DFT results

tetragonal TaGeSb (100) (space group No. 129), 7.4 Å thin film by HSE06 => theoretical band gap 0.00 eV
tetragonal Rh4Cu (space group No. 87) by HSE06 => theoretical band gap 0.00 eV